Q: What does r²SCAN give for RbAl(SeO<sub>4</sub>)<sub>2</sub> (P-3m1)?
A: The average partial charge on rubidium by Bader partitioning is 0.91 e, the average partial charge on aluminum by Bader partitioning is 2.64 e, the average partial charge on selenium by Bader partitioning is 3.12 e and the average partial charge on oxygen by Bader partitioning is -1.22 e.

Task: estimate the r²SCAN result for Ni<sub>5</sub>Al<sub>2</sub>Ge (I4/mmm).
Answer: average partial charge on nickel by Bader partitioning -0.81 e, average partial charge on aluminum by Bader partitioning 1.95 e and average partial charge on germanium by Bader partitioning 0.13 e

Q: What does r²SCAN give for Sc2FeAl4Si2 (I4/mmm)?
A: The average partial charge on scandium by Bader partitioning is 1.49 e, the average partial charge on iron by Bader partitioning is -4.41 e, the average partial charge on aluminum by Bader partitioning is 1.52 e and the average partial charge on silicon by Bader partitioning is -2.33 e.

Task: estimate the r²SCAN result for Ag<sub>5</sub>(PO<sub>4</sub>)Se (P4/nmm).
Answer: average partial charge on silver by Bader partitioning 0.49 e, average partial charge on phosphorus by Bader partitioning 3.84 e, average partial charge on oxygen by Bader partitioning -1.47 e and average partial charge on selenium by Bader partitioning -0.42 e

Task: estimate the r²SCAN result for Ca<sub>2</sub>PtZn<sub>4</sub>Ge<sub>3</sub> (P-4m2).
Answer: average partial charge on calcium by Bader partitioning 1.42 e, average partial charge on platinum by Bader partitioning -1.12 e, average partial charge on zinc by Bader partitioning 0.13 e and average partial charge on germanium by Bader partitioning -0.75 e

Q: What does r²SCAN give for Zn11AlSn (C2/m)?
A: The average partial charge on zinc by Bader partitioning is -0.11 e, the average partial charge on aluminum by Bader partitioning is 0.91 e and the average partial charge on tin by Bader partitioning is 0.31 e.

Q: What does r²SCAN give for Y<sub>3</sub>BiO<sub>7</sub> (Cmcm)?
A: The average partial charge on yttrium by Bader partitioning is 2.26 e, the average partial charge on bismuth by Bader partitioning is 2.64 e and the average partial charge on oxygen by Bader partitioning is -1.35 e.

Task: estimate the r²SCAN result for NbCoSn (F-43m).
Answer: average partial charge on niobium by Bader partitioning 1.13 e, average partial charge on cobalt by Bader partitioning -1.02 e and average partial charge on tin by Bader partitioning -0.12 e